First-principles data

## Ni5 Ta1 (P-62m), uniaxial strain ε = -3% along [0001]
hybrid DFT (HSE06) results
remark: without LO-TO splitting
highest phonon wavenumber at q = 0 (without LO–TO splitting): 322 cm^-1

## Ag3 F7 Ti1 (Cm), cell parameters taken from Ag3HfF7
DFT (r2SCAN) results
⟨dNN⟩ (Ti site, 7-fold coordination): 1.958 Å

## wurtzite BP (P63mc), (11-20) biaxial strain, ε = +1.5%
hybrid DFT (HSE06) results
a: 3.217 Å
c-axis lattice parameter: 5.356 Å
mass density: 2.917 g cm⁻³
mean nearest-neighbour distance: 1.964 Å
shortest bond length from P to its first coordination sphere: 1.964 Å
longest P bond length in the first coordination shell: 2.003 Å
lab value: unstrained BP (cubic, F-43m): density = 2.9 g/cm³ (298 K)

## Ag6 Ba2 Pb1 Sn1 (Amm2)
r2SCAN+SOC results
remark: doubtful: it includes the strain energy of another functional's geometry
E_form: -0.26 eV per atom

## Al3 As4 In1 (P-43m), under 3 GPa
DFT (PBEsol) results
minimum optical phonon frequency ω_min at the Γ point (imaginary modes negative): 58.88 cm^-1
mean high-frequency relative permittivity: 10.24
long-wavelength index of refraction (isotropic average): 3.201
birefringence n∥ − n⊥ relative to the optic axis: 0.000

## S2 Sc3 Se1 (Immm)
rMS-RPBEl results
E_form: -1.71 eV per atom

## Pb1 Y1 (Cmcm)
DFT (r2SCAN) results
minimum optical phonon frequency ω_min at the Γ point (imaginary modes negative): 42.42 cm^-1

## FrK4Br5 (Immm), +3.6% uniaxial strain along [010]
DFT (PBEsol) results
strain energy per atom: 4.036 meV/atom
tension-positive uniaxial stress: 0.867 GPa